{"compound": "PdCuLiO4", "space_group": "Imma", "method": "DFT (r2SCAN)", "electron mass (along a) [m_e]": 3.1, "electron mass (along b) [m_e]": 9.4, "electron mass (along c) [m_e]": 12}
{"compound": "Mn2EuAs2", "space_group": "P-3m1", "method": "DFT (r2SCAN)", "absorption of a small sphere in water (400 to 700 nm) [μm²/μm³]": 9.2, "absorption of a small sphere in water (700 to 1350 nm) [μm²/μm³]": 2.6}
{"compound": "Sc4AsSeS2", "space_group": "P2/m", "method": "DFT (r2SCAN)", "elastic constant (C11) [GPa]": 174, "elastic constant (C12) [GPa]": 51.3, "elastic constant (C13) [GPa]": 67.0, "elastic constant (C22) [GPa]": 171, "elastic constant (C23) [GPa]": 66.7, "elastic constant (C33) [GPa]": 150}
{"compound": "BaMgSn", "space_group": "P4/nmm", "method": "DFT (r2SCAN)", "elastic constant (C11) [GPa]": 69.9, "elastic constant (C12) [GPa]": 11.6, "elastic constant (C13) [GPa]": 21.3, "elastic constant (C33) [GPa]": 50.2, "elastic constant (C44) [GPa]": 19.3, "elastic constant (C66) [GPa]": 31.9}
{"compound": "Bi2AuPd6", "space_group": "C2/m", "method": "DFT (r2SCAN)", "plasma frequency [eV]": 4.46, "rms Fermi velocity [×10⁵ m/s]": 6.03, "resistivity times mean free path [×10⁻¹⁶ Ω m²]": 15.8, "lowest plasma frequency [eV]": 3.71, "highest plasma frequency [eV]": 5.20, "resistivity times mean free path along best axis [×10⁻¹⁶ Ω m²]": 12.2}
{"compound": "spinel magnesium scandium selenide", "space_group": "Fd-3m", "method": "DFT (r2SCAN)", "mean Bader charge (Mg) [e]": 1.66, "mean Bader charge (Sc) [e]": 1.83, "mean Bader charge (Se) [e]": -1.33}
{"compound": "C18H16N2S3", "space_group": "C2/c", "method": "r²SCAN+rVV10 shifted to the HSE06 gap", "onset of direct absorption at 1 per μm [eV]": 4.36, "computed onset above band gap [eV]": 0.04, "onset of direct absorption at 10 per μm [eV]": 4.70, "direct absorption at 589 nm [per μm]": 0.00, "efficiency of an ideal solar cell 0.5 μm thick by direct absorption [%]": 0.0}
{"compound": "CaPdAl3", "space_group": "Pnma", "method": "DFT (r2SCAN)", "nearest neighbours (Pd–Al) [Å]": 2.44, "nearest neighbours (Ca–Pd) [Å]": 3.11}
{"compound": "C8H2Ni2O6", "space_group": "R-3", "method": "r²SCAN+rVV10", "largest spin moment within a sphere [μB]": 1.61}
{"compound": "Ni3TiSe2S2", "space_group": "Cmm2", "method": "DFT (r2SCAN)", "energy above hull [meV/atom]": 99, "cohesive energy [eV/atom]": 4.37, "density [g/cm³]": 4.72}
{"compound": "Zr6PTe2", "space_group": "P-62m", "method": "DFT (r2SCAN)", "field gradient Vzz (P) [×10²¹ V/m²]": -2.63, "field gradient's asymmetry (P)": 0.00, "field gradient Vzz (Te) [×10²¹ V/m²]": -4.47, "field gradient's asymmetry (Te)": 0.00}
{"compound": "CuRh2V", "space_group": "Pmmn", "method": "DFT (r2SCAN)", "unscreened plasma energy of free electrons [eV]": 3.26, "least unscreened plasma energy over polarisations [eV]": 2.96, "lowest plasmon [eV]": 9.23, "sunlight absorbed by an opaque piece [%]": 34, "daylight through a 10 nm film [%]": 8, "width of hyperbolic range [eV]": 0.00}